First-principles data

We ran DFT-PBE on the tantalum oxide Ta2O5 (No. 25) and found that its effective mass of electrons is 0.57 m0. We ran DFT-PBEsol on ordered PbS0.5Te0.5 (No. 25) (-1.5% biaxial strain in the (100) plane) (remark: doubtful: the gap is so narrow that the bands may be inverted) and found that its effective mass of electrons is 0.17 m0. We ran r2SCAN+rVV10 on the gallium indium nitride Ga5InN6 (No. 156) (-0.5% biaxial strain in the (0001) plane) and found that its effective mass of electrons is 0.16 m0. When the potassium tantalum niobium oxide K2TaNbO6 (No. 123) is calculated with DFT-PBEsol (remark: doubtful), the effective mass of electrons is 0.39 m0. We ran DFT-PBE on Li2SrGeS4 (I-42m) (+1.6% biaxial strain in the (001) plane) and found that its effective mass of electrons is 0.44 m0. When I2LuNbP2 (No. 6) (+4.5% biaxial strain in the (100) plane, other dimensions held) is calculated with DFT (LDA), the effective mass of electrons is 1.04 m0. We ran DFT-PBE on ZrWO5 (Pmm2) and found that its effective mass of electrons is 0.67 m0. We ran LDA (VWN) on the titanium tin sulfide TiSnS4 (No. 164) (remark: doubtful: the gap is so narrow that the bands may be inverted) and found that its effective mass of electrons is 0.62 m0. We ran DFT-PBE on NbO5Sb (No. 9) and found that its effective mass of electrons is 0.78 m0. When ordered Sn0.2Si0.8C (No. 156) (+3% uniaxial strain along [1-100]) is calculated with TPSS, the effective mass of electrons is 0.41 m0. When ordered Ge0.25Si0.75O2 (No. 143) (at 6 GPa) is calculated with DFT (r2SCAN), the effective mass of electrons is 0.58 m0. We ran DFT-PBEsol on the lead hafnium titanium oxide Pb2HfTiO6 (No. 99) (+0.8% biaxial strain in the (001) plane) (remark: doubtful) and found that its effective mass of electrons is 0.82 m0. When the scandium indium gallium nitride Sc2In2GaN5 (No. 160) (+1.5% biaxial strain in the (0001) plane) is calculated with DFT (LDA), the effective mass of electrons is 0.46 m0. When GeLi2PbS4 (No. 82) is calculated with PBE+D3(BJ), the effective mass of electrons is 0.93 m0. We ran DFT (LDA) on Ga2Al2SbPAs2 (Aem2) (-3% biaxial strain in the (010) plane) and found that its effective mass of electrons is 0.14 m0. We ran DFT (r2SCAN) on BaScBO3F2 (P-62c) and found that its effective mass of electrons is 2.04 m0. When GeBr4 (P-43m) (+3% biaxial strain in the (001) plane) is calculated with r2SCAN+D3(BJ) (remark: doubtful), the effective mass of electrons is 0.62 m0. When the scandium aluminum oxide ScAlO3 (No. 8) (-2.4% uniaxial strain along [100]) is calculated with LAK (remark: doubtful), the effective mass of electrons is 1.69 m0. When the mercury zinc telluride Hg2ZnTe3 (No. 5) is calculated with r2SCAN+D3(BJ), the effective mass of electrons is 0.24 m0. We ran AM05 on the strontium hafnium zirconium oxide Sr2HfZrO6 (No. 38) and found that its effective mass of electrons is 0.59 m0. We ran RPBE on the yttrium scandium indium nitride YScInN3 (No. 63) and found that its effective mass of electrons is 0.41 m0. We ran DFT-PBEsol on ordered Cd0.25Zn0.75O (No. 215) (remark: doubtful: the gap is so narrow that the bands may be inverted) and found that its effective mass of electrons is 0.05 m0. We ran DFT (r2SCAN) on ordered Sc0.5In0.5N (No. 47) (remark: doubtful) and found that its effective mass of electrons is 0.38 m0. We ran r2SCAN+rVV10 on the yttrium aluminum nitride Y6AlN7 (No. 12) (remark: doubtful) and found that its effective mass of electrons is 0.26 m0. We ran DFT-PBE on Li2Hf2O5 (P4/mmm) and found that its effective mass of electrons is 0.52 m0. When GeF2 (Pnma) (+1.5% biaxial strain in the (001) plane, other dimensions held) is calculated with revPBE+D3(BJ), the effective mass of electrons is 1.07 m0. When LuYAl2O6 (P-3m1) is calculated with optB88-vdW, the effective mass of electrons is 0.39 m0. When the yttrium niobium oxide YNbO4 (No. 115) is calculated with mBJ (remark: doubtful), the effective mass of electrons is 0.90 m0. We ran DFT-PBEsol on cubic SrZrO3 (Pm-3m) (+1% biaxial strain in the (111) plane) and found that its effective mass of electrons is 0.49 m0. We ran PBE+U on the tantalum vanadium oxide Ta3VO10 (No. 6) (remark: doubtful) and found that its effective mass of electrons is 2.15 m0. We ran DFT-PBEsol on Ge2HfZrO6 (I4mm) (at 6 GPa) and found that its effective mass of electrons is 0.49 m0. When cubic PbTiO3 (Pm-3m) is calculated with DFT (LDA) (remark: doubtful), the effective mass of electrons is 0.64 m0.